Computed values

- ZnSiO3 (space group C2/m), +3% uniaxial strain along [010], other dimensions held: HSE06@PBE theoretical lowest direct band-gap energy E_dir 4.440 eV
- ordered In0.5Al0.5P (space group P-4m2), biaxially strained by -1.5% in the (001) plane: PBE theoretical lowest direct band-gap energy E_dir 1.795 eV [observed: In0.5Al0.5P (alloy, F-43m): smallest direct gap 2.61 eV (film, 6e+17 carriers per cm³, p-type cladding layer in laser structure, photoreflectance)]
- HfTi3O8 (space group Immm): HSE06 theoretical lowest direct band-gap energy E_dir 3.671 eV
- ordered Cd0.5Zn0.5Te (space group R3m), under biaxial strain of -3.6% in the (0001) plane, other dimensions fixed: HSE06@PBE theoretical lowest direct band-gap energy E_dir 1.500 eV
- AlInSc2O6 (space group P-6m2): r2SCAN theoretical lowest direct band-gap energy E_dir 3.289 eV
- HfSnO4 (space group Cmmm): LDA theoretical lowest direct band-gap energy E_dir 2.103 eV
- SnGeSiN4 (space group Cm): optB88-vdW theoretical lowest direct band-gap energy E_dir 0.943 eV
- TiSnMg2O6 (space group Pmm2): HSEsol theoretical lowest direct band-gap energy E_dir 3.804 eV